Calculated properties

compound; case; functional; remark; result
AlN; substitutional titanium on the aluminum site paired with substitutional gallium on the aluminum site, q = 0, S = 1/2, approximately C1 symmetry; DD-PBE0 on HSE06 geometries; -; "net unpaired spin on all aluminum atoms combined 0.04 electrons; net unpaired spin on all gallium atoms combined 0.01 electrons; net unpaired spin on all nitrogen atoms combined 0.08 electrons; net unpaired spin on all titanium atoms combined 0.87 electrons"
corundum (Al2O3); substitutional gallium on the aluminum site paired with substitutional carbon on the aluminum site, q = 0, S = 1/2, approximately C1 symmetry; PBEsol on HSE06 geometries; this charge is never the stable one; "net unpaired spin on all aluminum atoms combined 0.06 electrons; net unpaired spin on all carbon atoms combined 0.61 electrons; net unpaired spin on all gallium atoms combined 0.01 electrons; net unpaired spin on all oxygen atoms combined 0.32 electrons"